Calculations on the reaction IrF* + H* → Ir* + HF* on Al/Ir-terminated IrAl(110) with r²SCAN+rVV10//rev-vdW-DF2 (remark: the same calculation in rev-vdW-DF2 missed its lab check; the saddle is only one stage's, and another may be higher; DFT didn't follow the whole path) yield an E_act vs. separately adsorbed reactants of 1.51 eV.
Calculations on CH2C(O)CHC(CH)O on Rh(111) with rev-vdW-DF2 yield a net QTAIM charge on the adsorbate of -0.72 e, a Δφ on adsorption at 1.01 nm² per adsorbate of 0.37 eV and a highest harmonic vibrational frequency of the adsorbate of 3086 cm^-1.
With r²SCAN, we obtain for the (41-53) twin grain boundary in WC-structure MoP a maximum interstitial hole radius (hole center to nearest nucleus) of 2.29 Å.
With r²SCAN, we obtain for diffusion of the Mo self-interstitial along the (114)[1-10] symmetric tilt grain boundary in C11b MoSi2 (remark: not checked against measurements) an energy change on moving the defect from bulk MoSi2 to the boundary (negative if energetically favourable) of -5.61 eV.
With RPBE//rev-vdW-DF2, we obtain for the reaction CH3CH2CH2CH* → CH3CH2CH2C* + H* on Si-terminated C49-TiSi2(021) (axes a < c < b) (remark: not checked against measurements) a surface reaction energy ΔE, each adsorbate in its own cell of -0.23 eV.
Calculations on the reaction MoO2Cl2 → MoO2Cl* + Cl* on bare tetragonal W2N(001), of the β-Mo2N type (surface cell area 1.46 nm²) with RPBE//r²SCAN+rVV10 (remark: not checked against measurements; its electronic state is in doubt; the product is barely a minimum; the slab has a lower form) yield a ΔE_rxn (separated reactants → adsorbed products) of -3.79 eV.
With r²SCAN, we obtain for an O atom (bonded to 1 In, 1 Ga and 2 Zn; 3.82 Å from the defect) at interstitial H (charge -1; as H on metal; nearest metals In at 1.9 Å, Ga at 2.0 Å, Zn at 2.6 Å, Ga at 3.1 Å and Zn at 3.4 Å) in amorphous InGaZnO4 (remark: such values missed their lab check; a learned potential made the glass; usually not the lowest form at this charge; the sign means little, as η is near 1) a ¹⁷O quadrupolar coupling constant C_Q of 2.34 MHz and an EFG tensor asymmetry of 0.94.
Calculations on Zr–O bond cleavage in Zr(OH)3-OZr(OH)3 (a cluster model of ZrO2) by NH3 in aqueous solution (3 extra explicit H2O, [etchant] = 1 M, incoming ligand coordinates to the metal first) with ωB97M-V/SMD//B3LYP-D4 (remark: this method missed its lab check; includes the metal's uptake of water; the metal may hold too few waters; forms with a further bridge, which can be much lower, were left out) yield an electronic energy ΔE of the prereaction complex referenced to the free reactants of -142.2 kJ mol⁻¹, an electronic energy of transition state 1 (zirconium–nitrogen bond formation) referenced to the infinitely separated reactants of -112.4 kJ mol⁻¹, an electronic energy of the intermediate (bond intact, new non-water ligand on the metal) relative to separated reactants of -163.6 kJ mol⁻¹, an electronic energy of TS2 (Zr-O bond cleavage) relative to the separated reactants of -111.0 kJ mol⁻¹ and an electronic energy of the product complex relative to the isolated reactants of -116.9 kJ mol⁻¹.
Calculations on a native carbon interstitial complexed with a silicon substitutional (C(i)–Si(C)) in C (carbon) (space group Fd-3m) (charge -2, Cs symmetry, local vibrational mode: the 2nd highest of 2) with r²SCAN yield a harmonic frequency of 1645 cm^-1 and a harmonic frequency with ¹³C substituted for ¹²C at the defect C atom of 1607 cm^-1.
With r²SCAN+rVV10//rev-vdW-DF2, we obtain for the reaction MoO2Cl2* → MoOCl2* + O* on Mo(110) precovered with 7.1 CH3 per nm² (1.12 nm² cell) (remark: the same calculation in rev-vdW-DF2 missed its lab check on clean surfaces' barriers; the saddle has no imaginary mode on a rigid slab) an activation energy from the adsorbed reactant of 0.23 eV, a transition-state energy referenced to the vapour-phase reactant of -3.13 eV and a ΔΔE_TS (covered − clean, each vs. gas phase) of 2.08 eV.
With r²SCAN + transition-state theory with a kT/h prefactor, we obtain for oxygen vacancy (V_O) close to the interface between amorphous Al2O3 and amorphous In3GaZn2O8 (1.4 Å into the amorphous Al2O3 from interface 2, total charge +1, reaction: H in the O vacancy → the vacancy + H on a nearby anion) (remark: one path at one site in one model; the products have a lower arrangement; not checked against measurements) a common logarithm of the zero-point-corrected back-reaction rate in s⁻¹ at 125 °C of 7.2 and a common logarithm of the zero-point-corrected back-reaction rate in s⁻¹ at 400 °C of 9.7.
With HSE, we obtain for near-interfacial V_O defect with one Cl atom added, a-SiO2 on a-InGaZnO4 (within non-crystalline InGaZnO4, 2.2 Å from interface no. 1) (remark: one site in one model; a lower structure may be missing; not checked against measurements) a Cl binding energy with EF at the valence band edge of a-InGaZnO4 (free-atom reference, positive = bound) of 1.14 eV and a binding energy of Cl relative to a free Cl atom (positive if bound), Fermi level at midgap of amorphous InGaZnO4 of 2.45 eV.
With scalar-relativistic LDA, we obtain for a two-atom system of uncharged In and Ta in free space (spin-polarized (unrestricted), lowest state found) (remark: unlike r2SCAN's) a net number of unpaired electrons at 0.4 Å of 0.00, a net number of unpaired electrons at 1 Å of 2, a net number of unpaired electrons at 1.6 Å of 2, a net number of unpaired electrons at 1.8 Å of 0.00, a net number of unpaired electrons at 2 Å of 0.00 and a net number of unpaired electrons at 2.2 Å of 0.00.
With r²SCAN, we obtain for Pca2₁ HfO2 with In on 3.12% and Nb on 3.12% of the cation sites (no applied stress, Hf30InNbO64 quasirandom supercell (one configuration), homogeneous reversal via polar-spacer layer interchange) (remark: not checked against measurements) a transition-state energy for polarization switching, relative to the initial polar state of 55.7 meV per formula unit, a ΔE between final and initial polarization states, E_final − E_initial, with dopants kept on their original sites of -0.1 meV per formula unit and a spontaneous polarization Ps (half the switched charge along c) of 51.9 μC cm⁻².
Calculations on the exit-channel complex of the gas-phase MoF6 + AlCl3 → MoClF5 + AlCl2F ligand exchange (calculated as a singlet) with r²SCAN-D4//ωB97X-D3(BJ) (remark: not checked against measurements) yield a ΔH(298 K) relative to separated reactants of -71.7 kJ mol⁻¹.
With HSE, we obtain for B on C's site in 4H-SiC (space group P63mc) (4H polytype, charge +1, spin 1, on the quasi-cubic site of C, about Cs symmetry) (remark: such values missed their lab check; the ground state is unsure; not corrected for spin contamination; values under 150 MHz may be the supercell's) a spin-spin dipolar zero-field splitting parameter D of 3250 MHz and a magnitude of the zero-field splitting parameter E (spin-spin contribution only) of 14 MHz.
Calculations on the band of the umbrella of CH3 bonded to C (3 modes per cell) at the reacting site after the step AsH2C(CH3)3(g) → AsHC(CH3)3* + H* (at two bonded surface atoms (bare Al and bare As)) on clean AlAs(110) (1.4 nm² surface cell) with rev-vdW-DF2 (remark: the product may have lower forms) yield an intensity-weighted harmonic frequency ΣI_iω_i/ΣI_i of 1345 cm^-1.
Calculations on the gas-phase dissociation RuMe(CO)⁺ → Ru(CO) + CH3⁺ with ωB97M-V//ωB97X-D3(BJ) (remark: not checked against measurements) yield a 0 K dissociation energy of 4.62 eV.
With RPBE//rev-vdW-DF2, we obtain for SiF adlayer on the Si-terminated NbSi2 (10-12) facet (supercell area of 1.53 nm²) (remark: not checked against measurements) an average formation energy ΔE_form per adsorbed species at 0.7 adsorbates/nm², with gaseous HF, SiH4 and H2 as references of -1.48 eV, an average formation energy ΔE_form per adsorbed species at 2.0 adsorbates/nm², with gaseous HF, SiH4 and H2 as references of -1.46 eV, an average formation energy ΔE_form per adsorbed species at 3.9 adsorbates/nm², with gaseous HF, SiH4 and H2 as references of -1.41 eV, an average formation energy ΔE_form per adsorbed species at 7.8 adsorbates/nm², with gaseous HF, SiH4 and H2 as references of -1.14 eV and an average formation energy ΔE_form per adsorbed species at 9.8 adsorbates/nm², with gaseous HF, SiH4 and H2 as references of -0.94 eV.
With HSE06-D3(BJ)//r²SCAN+rVV10, we obtain for MoF6 adsorbed on native oxide of tungsten, modeled as amorphous WO3 with 4.1 OH per nm² (surface cell area 1.46 nm²) (remark: not checked against measurements; one patch of a glass that a learned potential made) a molecular ΔE_ads (negative for binding) of -0.45 eV.
Calculations on CH2CNH/TaSi2(10-12) (Si-terminated) with r²SCAN+rVV10//rev-vdW-DF2 (remark: the same calculation in rev-vdW-DF2 missed its lab check on binding energies) yield a G_ads (harmonic), 10 Pa, 200 °C of -1.18 eV, a G_ads (harmonic), 10 Pa, 300 °C of -0.89 eV and a G_ads (harmonic), 10 Pa, 400 °C of -0.60 eV.
With ωB97M-V//ωB97X-D3(BJ), we obtain for the gas-phase dissociative ionization e⁻ + Rh(C2H4)(CO) → Rh(C2H4) + CO⁺ + 2 e⁻ (remark: not checked against measurements) a 0 K thermochemical threshold energy of 15.75 eV.
With DFT-LDA, we obtain for rutile TiO2 with 4 In for Ti and 2 O vacancies in 8 formula units (lowest arrangement found, stress-free, space group Imma, the ideal rutile cell's axes a ≤ b) (remark: not checked against measurements; the rutile cell is probably only metastable) a cell parameter a of 4.697 Å, a cell parameter along the b axis of 4.697 Å, a lattice constant c of 3.160 Å, a unit-cell volume per formula unit (V/Z) of 34.74 Å^3 and a largest cell-angle deviation Δθ_max from 90° of 4.9 deg.
With r²SCAN, we obtain for interstitial Cu at the Σ5 (210)[001] symmetric tilt grain boundary in diamond-cubic Si (charge 0, GB area of 0.99 nm² per solute atom) (remark: not checked against measurements) an impurity segregation energy at the preferred site with respect to an interstitial position in bulk Si (negative = exothermic) of -0.43 eV.